Computed values

At the HSE06 level, GaSiTe [No. 12] shows a calculated bandgap of 1.16 eV.
At the HISS level, CsRbNaAlH$_6$ [No. 216] ((001) biaxial strain, ε = +1%) shows a calculated bandgap of 3.72 eV.
According to PBEsol+D3+SOC, Cs$_2$AuAs [No. 63] (under an applied pressure of 2 GPa) has a calculated bandgap of 0.61 eV.
According to LDA, Mg3Pt2Cu [Cmmm] has a calculated bandgap of 0.00 eV.
According to HSE06, half-Heusler NaMgP [F-43m] has a calculated bandgap of 2.37 eV.
According to GW (G₀W₀@PBEsol), B2 VRu [Pm-3m] (+4.5% uniaxial strain along [111], other dimensions held) has a calculated bandgap of 0.00 eV. When unstrained VRu (CsCl type, Pm-3m) is measured, the band gap is 0 eV (a metal, no gap).
According to HISS, Sn$_3$NO$_4$F$_3$ [No. 146] has a calculated bandgap of 3.25 eV.
According to DD-r2SCANH, Cu$_2$GaBS$_4$ [No. 82] has a calculated bandgap of 3.14 eV.
At the HSE06 level, InGa$_5$P$_6$ [No. 25] shows a calculated bandgap of 2.19 eV.
At the SCAN level, CuAsN$_2$ [No. 122] shows a calculated bandgap of 0.00 eV.
At the r2SCAN level, Ba$_2$Mg$_2$Al$_5$Ga [No. 21] shows a calculated bandgap of 0.00 eV.
At the r2SCAN level, Ga5Al3P8 [P3m1] shows a calculated bandgap of 1.80 eV.
According to AM05+U, Mg3Mn3Se4Te2 [P3m1] (+3% biaxial strain in the (0001) plane) (remark: not the ground state) has a calculated bandgap of 0.82 eV.
According to PBEsol, MgCdO2 [Pmmn] (on the lattice of MgZnO2) has a calculated bandgap of 1.59 eV.
At the HSE06 level, TiNbGe [No. 25] shows a calculated bandgap of 0.00 eV.
At the SCAN level, KTlHfF$_6$ [No. 149] shows a calculated bandgap of 5.28 eV.